Within r²SCAN+SOC, scandium titanium bismuth antimonide (Sc₂Ti₂BiSb) (Cmmm) is found to have a calculated energy band gap of 0.00 eV.
C₁₂H₁₄N₄O₆Zn (P-1) (at 0.5 GPa) was studied in HSE06+D3(BJ), where its calculated energy band gap equals 4.02 eV.
Within LAK, rubidium potassium gold arsenide (RbK₄AuAs₂) (R-3m) is found to have a calculated energy band gap of 1.27 eV.
Pb₆S₂SeTe₃ (Pmmm) ((001) biaxial strain, ε = -0.75%) was studied in HSE06 hybrid DFT, where its calculated energy band gap equals 0.34 eV.
Cs2CuBiCl6 (I4/mmm) (on the lattice of Cs2CuAuCl6) was studied in r2SCAN meta-GGA, where its calculated energy band gap equals 1.04 eV.
Within r²SCAN+D3(BJ), W₂NbS₅Te (P3m1) is found to have a calculated energy band gap of 0.00 eV.
Within HSEsol, rubidium indium bismuth hydride (RbInBiH) (P3m1) (cell parameters taken from RbGaBiH) is found to have a calculated energy band gap of 0.94 eV.
Within HSE06 hybrid DFT, intermetallic Mg₂HfPb (P4/mmm) (sheared by +4.5% between the [100] and [001] axes) is found to have a calculated energy band gap of 0.00 eV.